DFT-r2SCAN run on an extra Ar atom in amorphous MoN, in one cell, at the most stable site, with nearby atoms N 2.65, N 2.68, N 2.74, Mo 2.77, Mo 2.84, Mo 2.85, N 2.94, Mo 2.97, N 3.00, Mo 3.23, Mo 3.25, Mo 3.32, Mo 3.33, Mo 3.43, Mo 3.46 Å away (remark: a most stable site has a host atom moved to another place, and a lower one may have been missed; a learned potential made the glass) finished: Ar vibrational frequency (frozen host, lowest of three modes) = 163 1/cm, frequency of the second-lowest of the three argon vibrational modes with the host held fixed = 202 1/cm, wavenumber of the highest of three localised argon modes in a rigid host = 270 1/cm